Relaxed structures from a DFT study of interstitial O near the interface of amorphous HfO2 on amorphous Al2O3

They can include metastable forms and reference structures, such as a clean host or a free molecule. Learned potentials proposed many of the starting structures, and made any amorphous part.

A periodic cell (Al52Hf40O159, charge -1, net moment 1 μB), relaxed in r2SCAN:
251
Lattice="11 0 0 0 11 0 0 0 23.3476" pbc="T T T"
Al 1.295 1.538 0.033
O 6.653 2.572 0.032
Al 3.342 7.145 0.028
O 0.766 4.534 0.139
O 2.683 2.779 0.167
Hf 0.087 6.562 0.185
Hf 1.207 9.486 0.4
O 9.708 3.088 0.499
O 2.395 0.156 0.616
Hf 4.658 2.373 0.603
O 3.771 5.439 0.559
O 7.159 7.254 0.609
Hf 8.248 1.812 0.857
Hf 4.524 10.058 0.938
O 10.123 8.262 1.117
Hf 8.109 8.931 1.079
O 1.763 7.584 1.191
O 4.456 7.814 1.338
O 8.662 10.957 1.521
O 7.516 4.97 1.551
O 6.354 9.87 1.702
O 0.872 1.853 1.791
Hf 5.384 5.846 1.864
O 10.249 5.716 2.032
O 4.453 1.072 2.106
Hf 0.115 3.779 2.133
O 5.114 3.778 2.064
O 0.914 9.772 2.419
O 3.457 9.904 2.629
O 7.144 1.763 2.706
Hf 2.358 0.691 2.803
O 1.692 4.365 3.047
Hf 2.937 7.983 3.059
Hf 10.718 8.159 3.121
O 8.435 8.962 3.146
Hf 8.44 5.239 3.302
Hf 7.417 10.853 3.348
O 3.96 6.272 3.358
O 9.567 3.477 3.501
O 6.633 6.447 3.486
O 1.268 7.064 3.72
Hf 5.303 2.616 3.76
O 3.462 1.848 4.169
O 9.416 6.911 4.214
O 7.123 3.975 4.361
O 8.957 0.5 4.521
O 1.278 0.804 4.492
Hf 2.589 5.18 4.613
O 4.508 4.214 4.677
Hf 7.456 7.915 4.741
O 6.347 9.738 4.691
O 3.2 8.562 4.942
O 10.796 9.069 4.934
Hf 8.409 2.484 5.038
O 6.447 1.584 5.233
Hf 10.768 0.021 5.479
O 1.901 3.524 5.593
Hf 5.691 5.556 5.686
O 7.713 6.077 5.824
O 5.737 7.594 5.854
Hf 4.623 9.292 6.017
O 4.174 0.272 6.087
Hf 2.611 1.623 6.13
O 10.032 5.07 6.137
O 1.297 6.049 6.072
Hf 10.495 7.172 6.11
O 10.277 2.039 6.163
O 8.587 8.621 6.207
O 3.785 5.916 6.453
O 8.108 3.153 6.904
O 1.408 10.997 6.856
Hf 0.628 4.141 7.026
O 4.328 2.808 7.056
Hf 5.644 1.235 7.235
O 0.889 8.205 7.334
O 9.901 10.598 7.404
O 6.243 4.971 7.548
Hf 8.399 5.086 7.494
O 7.729 0.81 7.563
Hf 7.914 9.826 7.586
Hf 2.53 6.965 7.669
O 5.875 10.109 7.681
O 3.68 8.704 7.833
O 1.566 2.423 7.851
O 9.561 6.919 7.87
Hf 9.44 1.783 8.073
O 10.061 3.798 8.417
O 1.482 5.343 8.421
Hf 0.63 9.932 8.39
O 3.821 0.77 8.648
Hf 4.882 3.984 8.693
O 5.988 2.308 8.998
O 4.115 5.874 9.313
O 10.973 0.799 9.382
O 8.393 9.241 9.373
Hf 4.254 9.928 9.426
O 8.36 5.466 9.545
Hf 2.194 1.653 9.625
O 3.155 3.507 9.711
O 2.106 10.338 9.77
O 2.248 7.321 9.932
Hf 9.426 7.324 9.87
O 10.989 8.661 9.934
O 8.87 2.178 9.994
O 5.779 8.45 9.992
Hf 2.17 5.235 10.306
O 5.816 10.93 10.43
O 0.768 3.783 10.545
Hf 9.583 4.048 10.511
O 5.604 3.951 10.83
Hf 4.516 7.142 10.855
Hf 5.617 1.862 10.996
O 10.534 6.041 10.997
Hf 7.229 9.602 11.051
O 3.636 8.964 11.246
Hf 10.142 0.864 11.306
O 3.714 1.476 11.255
Hf 1.512 8.91 11.374
O 8.368 7.859 11.485
O 1.266 1.453 11.589
O 8.184 0.305 11.754
O 8.247 4.416 12.027
Al 6.523 4.769 12.041
O 3.204 5.946 12.011
O 6.133 6.505 11.987
O 10.159 2.714 12.131
O 10.927 10.114 12.085
Al 0.865 3.182 12.216
Al 2.727 1.226 12.735
O 6.387 2.023 12.837
Al 10.745 6.272 12.759
O 1.103 7.451 12.828
Al 7.475 7.315 12.96
O 6.833 9.082 12.97
O 0.643 4.779 13.085
O 2.091 10.429 13.131
O 2.243 2.929 13.337
Al 8.045 1.325 13.358
O 9.075 6.331 13.544
Al 2.735 6.599 13.627
O 4.169 0.649 13.718
O 9.784 0.727 13.667
O 6.627 4.71 13.823
Al 0.311 10.668 13.835
Al 8.389 4.544 13.952
O 3.49 8.195 13.979
Al 3.505 9.993 14.208
O 8.608 2.809 14.298
Al 5.555 1.419 14.478
O 4.368 5.934 14.474
O 7.061 0.406 14.558
Al 1.523 4.059 14.666
O 6.762 7.346 14.732
Al 6.857 9.651 14.653
O 0.87 1.195 14.819
Al 10.212 2.118 14.872
Al 4.878 7.588 15.005
Al 5.434 4.721 15.089
O 1.942 5.808 15.065
O 5.16 9.496 15.204
O 10.825 9.643 15.191
O 5.218 2.982 15.279
O 10.82 3.807 15.31
O 8.263 9.16 15.61
O 2.913 10.653 15.745
O 8.433 5.214 15.785
Al 8.245 7.288 15.868
Al 2.182 1.276 16.021
O 2.366 3.139 15.979
O 10.022 7.07 16.175
O 9.692 1.234 16.316
Al 9.347 10.433 16.309
Al 10.228 5.159 16.422
O 5.204 0.844 16.533
Al 0.07 8.465 16.489
O 4.387 7.473 16.69
O 5.897 4.981 16.844
Al 2.192 6.218 16.801
Al 4.363 10.293 16.841
Al 5.487 2.487 16.995
O 1.636 7.905 17.13
O 7.232 2.844 17.293
Al 7.647 4.651 17.326
O 0.69 5.465 17.355
Al 8.531 1.689 17.535
O 7.432 7.21 17.474
O 8.034 0.008 17.554
O 10.371 9.727 17.613
O 2.549 1.481 17.727
Al 2.613 3.337 17.758
Al 5.707 7.739 17.786
O 9.559 4.33 17.912
O 3.187 5.213 17.851
O 5.657 9.505 17.92
O 4.431 3.181 18.223
O 3.084 10.043 18.173
Al 4.895 5.06 18.388
Al 2.205 8.639 18.649
Al 7.067 10.183 18.705
O 1.223 3.492 18.924
Al 0.199 4.989 19.033
O 9.082 2.061 19.135
O 7.619 5.106 19.08
O 5.425 6.697 19.135
Al 2.767 0.476 19.25
Al 10.775 10.392 19.216
Al 8.012 6.938 19.272
O 9.734 6.874 19.486
O 7.723 8.805 19.526
O 0.948 0.63 19.576
Al 8.821 3.84 19.619
O 0.743 8.983 19.614
O 1.121 6.259 19.923
O 3.088 7.881 19.944
O 6.853 0.281 20.1
O 5.208 4.558 20.113
Al 1.125 2.304 20.238
O 2.875 1.974 20.296
Al 0.023 7.568 20.4
O 9.536 10.789 20.382
Al 4.022 3.271 20.52
O 10.312 4.222 20.521
O 3.833 10.564 20.506
Al 8.313 1.288 20.573
O 5.476 2.024 20.792
Al 2.668 6.28 20.779
Al 5.759 6.068 20.944
O 7.931 3.065 20.978
O 7.3 6.976 21.019
O 2.781 4.506 21.091
Al 5.339 0.227 21.214
Al 7.285 8.701 21.238
Al 4.01 8.834 21.162
O 5.7 9.362 21.611
O 4.359 6.944 21.724
Al 6.41 3.388 21.779
O 0.518 2.398 21.923
O 0.083 8.1 22.116
Al 9.606 10.601 22.124
O 4.643 3.341 22.182
O 8.538 0.976 22.342
Al 10.403 3.867 22.333
O 6.514 5.073 22.33
O 1.967 6.382 22.436
O 8.442 9.298 22.43
O 9.487 5.547 22.702
O 3.142 8.969 22.801
O 4.993 0.517 22.948
Al 2.544 4.506 22.915
O 0.104 10.951 22.935
Al 7.817 5.738 23.286

A periodic cell (Al52Hf40O159, charge +2), relaxed in HSE06:
251
Lattice="11 0 0 0 11 0 0 0 23.3476" pbc="T T T"
Al 7.825 5.704 0.045
O 0.777 4.471 0.145
Al 3.307 7.095 0.066
Hf 0.066 6.51 0.295
Hf 1.181 9.462 0.353
O 2.405 0.117 0.517
Hf 4.667 2.276 0.466
O 3.791 5.377 0.486
O 9.651 3.061 0.551
O 7.191 7.246 0.617
Hf 8.112 1.869 0.85
Hf 4.512 9.979 1.037
Hf 8.069 8.938 1.084
O 1.764 7.558 1.151
O 10.064 8.215 1.15
O 4.428 7.764 1.362
O 8.574 10.994 1.416
O 0.991 1.918 1.64
O 7.445 4.931 1.61
O 6.313 9.781 1.835
Hf 5.317 5.767 1.911
O 4.347 1.087 1.992
O 5.017 3.699 1.983
O 10.175 5.59 1.998
Hf 0.072 3.728 2.187
O 0.861 9.849 2.335
O 6.988 1.722 2.605
Hf 2.311 0.695 2.745
O 3.401 9.893 2.678
O 1.62 4.394 3.079
Hf 2.865 7.959 3.103
Hf 10.615 8.373 3.17
O 8.437 9.039 3.165
O 3.856 6.226 3.328
Hf 8.413 5.234 3.355
Hf 7.363 10.871 3.397
O 9.527 3.456 3.547
O 6.577 6.432 3.498
Hf 5.269 2.598 3.707
O 1.121 7.207 3.683
O 3.457 1.8 4.13
O 9.389 6.946 4.169
O 7.077 3.935 4.347
O 1.224 0.857 4.429
O 8.948 0.565 4.474
O 4.508 4.205 4.634
Hf 2.596 5.109 4.649
Hf 7.439 7.905 4.736
O 6.348 9.727 4.737
O 3.199 8.466 4.981
O 10.731 9.166 4.99
Hf 8.37 2.497 5.084
O 6.448 1.524 5.156
Hf 10.739 0.115 5.487
O 1.875 3.479 5.585
Hf 5.695 5.534 5.677
O 7.727 6.018 5.755
O 5.744 7.562 5.865
O 1.292 6.033 6.037
Hf 4.619 9.255 6.034
O 4.167 0.239 6.074
Hf 2.611 1.599 6.091
O 10.026 5.065 6.143
Hf 10.482 7.158 6.086
O 10.253 2.073 6.209
O 8.555 8.576 6.223
O 3.786 5.841 6.478
O 1.391 0.008 6.81
O 8.071 3.155 6.939
O 4.328 2.792 7.013
Hf 0.607 4.097 7.028
Hf 5.619 1.211 7.216
O 0.867 8.197 7.3
O 9.87 10.617 7.403
O 7.693 0.802 7.541
Hf 8.402 5.093 7.506
O 6.253 4.998 7.551
Hf 2.494 6.951 7.635
Hf 7.904 9.814 7.581
O 5.861 10.077 7.684
O 1.593 2.397 7.835
O 3.683 8.664 7.843
O 9.557 6.903 7.865
Hf 9.385 1.793 8.109
Hf 0.613 9.935 8.339
O 10.039 3.799 8.438
O 1.529 5.282 8.379
O 3.873 0.742 8.64
Hf 4.847 4.015 8.639
O 5.97 2.353 8.951
O 10.965 0.801 9.363
O 4.118 5.883 9.357
O 8.359 9.228 9.373
Hf 4.293 9.887 9.415
Hf 2.244 1.626 9.583
O 8.351 5.469 9.563
O 3.156 3.499 9.708
O 2.109 10.319 9.721
O 2.103 7.284 9.856
Hf 9.384 7.335 9.862
O 10.934 8.713 9.9
O 8.854 2.189 10.031
O 5.806 8.443 10.042
Hf 2.175 5.251 10.284
O 5.865 10.934 10.417
Hf 9.561 4.068 10.546
O 0.721 3.869 10.573
O 5.613 3.972 10.844
Hf 5.638 1.883 10.899
Hf 4.599 7.097 10.894
O 10.459 6.092 11.039
Hf 7.255 9.617 11.084
O 3.751 1.459 11.213
O 3.608 8.885 11.183
Hf 10.216 0.844 11.282
Hf 1.501 8.86 11.258
O 1.304 1.484 11.54
O 8.358 7.88 11.514
O 8.284 0.26 11.795
O 3.176 6.034 12.015
O 8.255 4.455 12.121
Al 6.512 4.718 12.117
O 6.152 6.467 12.085
O 0.039 10.147 12.106
O 10.172 2.676 12.157
Al 0.864 3.195 12.199
Al 2.759 1.252 12.681
O 6.529 2.076 12.725
Al 10.699 6.331 12.774
O 1.078 7.505 12.822
Al 7.482 7.342 12.989
O 6.814 9.098 13.018
O 0.607 4.829 13.083
O 2.276 2.99 13.272
O 2.18 10.529 13.263
Al 8.164 1.308 13.356
O 9.043 6.4 13.635
Al 2.671 6.752 13.585
O 4.274 0.73 13.653
O 9.827 0.685 13.767
O 6.554 4.545 13.918
Al 0.394 10.688 13.858
Al 8.352 4.524 14.007
O 3.562 8.267 14.022
Al 5.69 1.557 14.217
O 8.66 2.799 14.342
Al 3.617 10.109 14.293
O 4.363 5.864 14.529
O 7.05 0.456 14.561
Al 1.529 4.25 14.556
Al 6.856 9.686 14.69
O 0.939 1.295 14.766
O 6.747 7.352 14.773
Al 10.275 2.132 14.886
O 1.914 6.013 15.05
Al 4.893 7.523 15.003
Al 5.327 4.561 15.169
O 10.92 9.664 15.243
O 10.887 3.834 15.342
O 5.186 9.543 15.356
O 5.284 2.725 15.504
O 8.282 9.188 15.634
O 3.197 0.02 15.825
Al 2.338 1.613 15.767
O 2.524 3.455 15.791
O 8.459 5.202 15.811
Al 8.264 7.294 15.848
O 10.048 7.043 16.255
Al 9.407 10.446 16.321
O 9.812 1.252 16.369
Al 10.297 5.179 16.424
Al 0.102 8.443 16.506
O 4.248 7.335 16.677
Al 2.491 6.383 16.756
O 5.853 4.866 16.896
Al 4.412 10.361 17.017
O 1.646 7.931 17.248
Al 5.636 2.371 17.275
Al 7.619 4.749 17.327
O 0.892 5.332 17.312
O 7.368 7.149 17.448
O 5.509 0.66 17.516
O 2.24 1.905 17.481
O 7.387 2.894 17.491
Al 8.701 1.729 17.604
Al 2.067 3.762 17.552
O 10.339 9.632 17.629
O 8.15 0.073 17.662
Al 5.605 7.586 17.8
O 3.229 5.164 17.889
O 9.643 4.465 17.987
O 5.485 9.3 18.048
O 2.907 10.232 18.252
O 4.563 3.094 18.51
Al 4.91 4.913 18.474
Al 6.816 10.382 18.579
Al 2.185 0.747 18.701
Al 2.117 8.746 18.757
O 1.076 3.555 19.042
Al 0.113 5.144 19.058
O 7.617 5.216 19.067
O 5.281 6.55 19.149
O 9.363 2.136 19.235
Al 8.072 7.068 19.212
Al 10.545 10.329 19.228
O 0.566 0.774 19.309
O 7.726 8.966 19.385
O 9.806 6.848 19.505
Al 8.737 3.94 19.596
O 0.663 9.065 19.733
O 1.163 6.287 19.941
Al 0.144 2.427 20.031
O 3.07 7.982 19.987
O 6.751 0.449 20.094
O 2.916 1.639 20.082
Al 4.036 3.163 20.302
O 5.363 4.453 20.317
Al 0.061 7.576 20.498
O 9.434 10.832 20.464
Al 8.267 1.302 20.551
O 10.223 4.154 20.576
O 7.734 3.021 20.731
Al 2.743 6.261 20.758
O 3.851 10.736 20.804
Al 5.817 6.106 20.939
O 7.287 7.095 20.884
O 2.978 4.44 21.042
O 2.821 0.645 21.084
Al 7.307 8.822 21.094
Al 4.052 8.731 21.26
Al 5.475 0.349 21.368
O 5.048 2.221 21.431
O 5.68 9.421 21.393
Al 6.364 3.517 21.649
O 4.378 6.932 21.699
O 0.38 2.352 21.84
O 0.111 8.05 22.199
Al 9.496 10.701 22.228
O 8.44 1.097 22.318
O 6.541 5.143 22.33
Al 10.379 3.849 22.433
O 1.989 6.293 22.396
O 8.355 9.36 22.42
O 9.474 5.51 22.726
Al 2.518 4.508 22.843
O 3.175 8.919 22.822
O 0.072 10.941 22.906
O 5.295 0.379 23.114
Al 1.312 1.501 23.236
O 2.807 2.74 23.16
O 6.582 2.772 23.291

A periodic cell (Al52Hf40O159, charge +2), relaxed in HSE06:
251
Lattice="11 0 0 0 11 0 0 0 23.3476" pbc="T T T"
Al 7.824 5.705 0.045
O 0.776 4.471 0.145
Al 3.307 7.095 0.066
Hf 0.066 6.51 0.295
Hf 1.181 9.462 0.353
O 2.405 0.117 0.517
Hf 4.667 2.276 0.466
O 3.791 5.377 0.485
O 9.651 3.061 0.551
O 7.19 7.246 0.617
Hf 8.112 1.869 0.85
Hf 4.512 9.979 1.037
Hf 8.068 8.937 1.084
O 1.764 7.558 1.151
O 10.063 8.214 1.15
O 4.428 7.764 1.361
O 8.573 10.994 1.416
O 0.991 1.918 1.64
O 7.445 4.931 1.61
O 6.313 9.781 1.835
Hf 5.317 5.767 1.911
O 4.347 1.087 1.992
O 5.017 3.699 1.982
O 10.175 5.59 1.998
Hf 0.072 3.727 2.186
O 0.861 9.85 2.334
O 6.987 1.722 2.605
Hf 2.31 0.695 2.745
O 3.401 9.893 2.677
O 1.62 4.394 3.079
Hf 2.865 7.959 3.103
Hf 10.615 8.373 3.17
O 8.437 9.039 3.164
O 3.856 6.226 3.328
Hf 8.413 5.234 3.354
Hf 7.363 10.871 3.397
O 9.527 3.456 3.547
O 6.576 6.432 3.498
Hf 5.268 2.598 3.707
O 1.121 7.208 3.683
O 3.456 1.8 4.13
O 9.389 6.946 4.169
O 7.077 3.935 4.347
O 1.224 0.857 4.428
O 8.948 0.565 4.474
O 4.507 4.205 4.634
Hf 2.596 5.109 4.649
Hf 7.439 7.905 4.736
O 6.348 9.727 4.737
O 3.199 8.466 4.981
O 10.731 9.166 4.99
Hf 8.37 2.497 5.084
O 6.447 1.524 5.155
Hf 10.739 0.115 5.487
O 1.875 3.479 5.585
Hf 5.695 5.534 5.677
O 7.727 6.018 5.754
O 5.744 7.562 5.865
O 1.292 6.033 6.037
Hf 4.619 9.255 6.034
O 4.167 0.239 6.074
Hf 2.611 1.599 6.091
O 10.026 5.065 6.143
Hf 10.481 7.157 6.086
O 10.253 2.073 6.209
O 8.555 8.576 6.223
O 3.786 5.841 6.477
O 1.391 0.008 6.81
O 8.07 3.155 6.939
O 4.328 2.792 7.013
Hf 0.607 4.097 7.028
Hf 5.619 1.211 7.216
O 0.867 8.197 7.3
O 9.87 10.617 7.403
O 7.693 0.802 7.541
Hf 8.401 5.093 7.506
O 6.253 4.998 7.551
Hf 2.494 6.95 7.635
Hf 7.904 9.814 7.58
O 5.861 10.077 7.684
O 1.593 2.397 7.835
O 3.683 8.664 7.843
O 9.557 6.903 7.865
Hf 9.385 1.793 8.109
Hf 0.613 9.935 8.339
O 10.039 3.799 8.438
O 1.529 5.282 8.379
O 3.873 0.742 8.64
Hf 4.847 4.015 8.639
O 5.97 2.353 8.951
O 10.964 0.8 9.363
O 4.117 5.883 9.357
O 8.358 9.228 9.373
Hf 4.292 9.887 9.414
Hf 2.244 1.626 9.583
O 8.351 5.469 9.563
O 3.156 3.499 9.708
O 2.109 10.319 9.721
O 2.103 7.284 9.856
Hf 9.383 7.334 9.862
O 10.934 8.713 9.9
O 8.854 2.189 10.031
O 5.805 8.443 10.042
Hf 2.175 5.25 10.284
O 5.865 10.934 10.416
Hf 9.561 4.068 10.546
O 0.721 3.868 10.573
O 5.613 3.971 10.843
Hf 5.638 1.883 10.899
Hf 4.599 7.097 10.894
O 10.458 6.092 11.039
Hf 7.255 9.617 11.084
O 3.75 1.459 11.213
O 3.608 8.885 11.183
Hf 10.216 0.844 11.282
Hf 1.501 8.86 11.258
O 1.304 1.483 11.539
O 8.357 7.879 11.513
O 8.283 0.26 11.795
O 3.176 6.034 12.015
O 8.255 4.455 12.121
Al 6.512 4.718 12.117
O 6.152 6.467 12.084
O 0.039 10.147 12.106
O 10.172 2.676 12.157
Al 0.863 3.195 12.199
Al 2.759 1.252 12.681
O 6.528 2.076 12.725
Al 10.699 6.331 12.774
O 1.077 7.505 12.822
Al 7.482 7.342 12.988
O 6.814 9.098 13.018
O 0.606 4.829 13.083
O 2.276 2.99 13.273
O 2.18 10.529 13.263
Al 8.163 1.308 13.356
O 9.043 6.4 13.635
Al 2.671 6.752 13.585
O 4.274 0.73 13.653
O 9.827 0.685 13.767
O 6.554 4.545 13.918
Al 0.394 10.688 13.858
Al 8.352 4.524 14.007
O 3.562 8.266 14.022
Al 5.69 1.557 14.217
O 8.659 2.799 14.341
Al 3.616 10.109 14.293
O 4.362 5.864 14.529
O 7.05 0.455 14.561
Al 1.529 4.25 14.556
Al 6.856 9.686 14.69
O 0.938 1.295 14.766
O 6.747 7.351 14.772
Al 10.275 2.132 14.885
O 1.913 6.012 15.05
Al 4.893 7.523 15.003
Al 5.326 4.561 15.169
O 10.919 9.664 15.243
O 10.887 3.834 15.342
O 5.186 9.543 15.356
O 5.284 2.725 15.504
O 8.282 9.188 15.634
O 3.197 0.02 15.825
Al 2.337 1.613 15.767
O 2.524 3.455 15.791
O 8.459 5.202 15.811
Al 8.264 7.293 15.848
O 10.048 7.043 16.255
Al 9.407 10.446 16.321
O 9.812 1.252 16.368
Al 10.297 5.179 16.424
Al 0.102 8.443 16.506
O 4.248 7.335 16.677
Al 2.491 6.382 16.756
O 5.852 4.866 16.896
Al 4.411 10.361 17.017
O 1.645 7.931 17.247
Al 5.636 2.371 17.275
Al 7.619 4.749 17.327
O 0.891 5.332 17.312
O 7.368 7.149 17.448
O 5.508 0.66 17.516
O 2.24 1.904 17.48
O 7.387 2.894 17.491
Al 8.701 1.729 17.604
Al 2.067 3.762 17.552
O 10.338 9.632 17.629
O 8.15 0.072 17.662
Al 5.605 7.586 17.8
O 3.229 5.164 17.889
O 9.643 4.465 17.987
O 5.484 9.3 18.048
O 2.907 10.232 18.252
O 4.562 3.094 18.51
Al 4.91 4.913 18.474
Al 6.816 10.382 18.579
Al 2.185 0.747 18.701
Al 2.117 8.746 18.757
O 1.076 3.555 19.042
Al 0.112 5.144 19.058
O 7.617 5.216 19.067
O 5.281 6.55 19.149
O 9.362 2.135 19.235
Al 8.072 7.067 19.212
Al 10.544 10.329 19.228
O 0.566 0.774 19.309
O 7.726 8.966 19.385
O 9.806 6.847 19.505
Al 8.737 3.94 19.595
O 0.663 9.065 19.733
O 1.163 6.287 19.941
Al 0.144 2.427 20.031
O 3.07 7.982 19.987
O 6.751 0.448 20.094
O 2.915 1.639 20.082
Al 4.036 3.163 20.302
O 5.363 4.453 20.317
Al 0.061 7.575 20.498
O 9.434 10.832 20.464
Al 8.267 1.302 20.551
O 10.223 4.154 20.576
O 7.733 3.021 20.73
Al 2.743 6.261 20.758
O 3.85 10.736 20.804
Al 5.817 6.106 20.939
O 7.286 7.095 20.884
O 2.977 4.44 21.042
O 2.821 0.645 21.084
Al 7.307 8.822 21.094
Al 4.052 8.731 21.259
Al 5.475 0.349 21.368
O 5.048 2.221 21.431
O 5.68 9.421 21.393
Al 6.363 3.517 21.649
O 4.378 6.932 21.699
O 0.38 2.352 21.84
O 0.11 8.05 22.199
Al 9.496 10.701 22.228
O 8.44 1.097 22.318
O 6.541 5.142 22.33
Al 10.379 3.849 22.433
O 1.989 6.293 22.396
O 8.354 9.36 22.42
O 9.473 5.51 22.726
Al 2.518 4.508 22.843
O 3.175 8.919 22.822
O 0.072 10.941 22.906
O 5.294 0.379 23.113
Al 1.312 1.501 23.236
O 2.807 2.74 23.16
O 6.582 2.772 23.291
